Simulation summary

crystal	space group	case	method	remark	result
indium gallium zinc oxide	P2/m	W dopant on an In site complexed with a Zn vacancy defect (WIn–VZn), ordered cation arrangement, most stable geometry at each charge q	HSEsol	the supercell may bias an open shell's anisotropy; not checked against measurements	rate of change of formation energy with (001) in-plane biaxial tensile strain at charge 0 -4 meV/%; strain coefficient of the formation energy for uniaxial stress along [100], tension positive, charge state q = 0 -33 meV/%
(101) face of low cristobalite (SiO<sub>2</sub>) bearing 4.9 F atoms per nm²	-	etch step (*O)SiF3 + HF(g) + HF(g) → *OH + HF(g) + SiF4(g) (HF breaking the last Si-O back bond, with a second HF as the proton's relay; once the site has reacted with 2 HF), 1.63 nm² supercell	r2SCAN+rVV10	not checked against measurements	ΔE (separated reactants → separated products) -0.08 eV; E(separated products) − E(separated reactants) at the best site found -0.18 eV; reaction energy from separated reactants to adsorbed products -0.84 eV; E<sub>des</sub> (both gaseous products together) 0.76 eV